Computed values

Within PBEsol, a (11-20)-oriented film of rubidium hexafluororuthenate(V) (≈8 Å thick, F → Cl substitution at the outermost F sites) is found to have a mean nearest-neighbor separation of 2.085 Å, a thickness d from the bottommost to the topmost atom of 7.658 Å and a distance from a substituted site to the nearest host atom in the film of 2.228 Å. Within LDA, Zr substituting for Ti (next to 3 Se and 3 Te) in Ti2Pd3Te8Se2 (P3m1) (1 in 6) (remark: doubtful: it includes the strain energy of another functional's geometry) is found to have a substitution energy E_sub of -0.77 eV. orthorhombic ordered Ta3Te1.5S0.5 (#38) was studied in SevenNet-0 (machine-learned potential) (remark: doubtful: it includes the strain energy of another functional's geometry), where its energy of mixing ΔE_mix (reference states: Ta3Te2 and Ta3S2, both in space group I4/mmm) equals 2.925 meV/atom. Zn2CdTe3 (Cmc21) was studied in CHGNet 0.3.0 (machine-learned potential), where its atomic volume equals 31.7 A^3/atom. Within r2SCAN+SOC, an orthorhombic intermetallic TaV4Ga3(100) slab (#71) (film thickness 8.5 Å) is found to have a DOS near EF (about ±0.2 eV) of 0.686 states/eV per atom. Within r2SCAN, substitutional scandium on the titanium site in tetragonal silver copper titanium sulfide Ag2CuTiS4 (#121) (1-in-4 replacement) is found to have an a-axis lattice constant of 5.481 Å, a lattice constant c of 11.38 Å, a mean dopant–neighbour distance over the 4 closest atoms of 2.437 Å and a volume change per atom of 1.000 %. Within LDA+SOC, a (10-10)-oriented film of hafnium zinc carbide Hf2ZnC (~8 Å thick, indexed on the ordered crystal's axes, outermost Zn replaced by Pb) (remark: doubtful) is found to have a DOS near EF (about ±0.2 eV) of 0.573 states/eV per atom. tetragonal intermetallic ZrPt5Zn4 (#123) was studied in r2SCAN+SOC (remark: doubtful: it includes the strain energy of another functional's geometry), where its ΔHf equals -0.67 eV/atom. Substitutional manganese on the zirconium site (8-fold site) in hexagonal zirconium germanide Zr5Ge3 (#193) (1-in-20 replacement) was studied in r2SCAN, where its substitution energy E_sub equals 1.27 eV. Within M06-2X, InGa3AlP3As2 (C222) is found to have a theoretical bandgap energy of 4.13 eV. a tetragonal intermetallic BaGa(100) slab (#139) (film thickness 3.7 Å) was studied in HSE06, where its electron work function equals 3.44 eV. Within PET-MAD-S 1.6 (machine-learned potential), monoclinic intermetallic W5Ag2 (#12) is found to have an atomic volume of 16.3 A^3/atom.